DFT results

compound; symmetry; system; functional; remark; result; expt.
WC-type NbN; P-6m2; at 3 GPa; GGA-PBEsol; doubtful; "phonon-induced electrical resistivity parallel to the basal plane at room temperature 26.29 uOhm cm; e-ph resistivity at room temperature (I ∥ c) 37.10 uOhm cm; λe-ph 0.102; electron MFP at room temperature 21.55 nm"; "NbN (cubic, Fm-3m) at ambient pressure: resistivity = 58 μΩ cm; NbN (fcc, Fm-3m) at ambient pressure: resistivity = 78 μΩ cm; NbN (phase not stated) at ambient pressure: electron–phonon coupling constant = 0.95 (femtosecond pump-probe reflectivity)"
zinc-blende GeC; F-43m; -; r²SCAN; doubtful: it includes the strain energy of another functional's geometry; mixing energy relative to Ge and C in the Fd-3m structure 317.5 meV atom⁻¹; -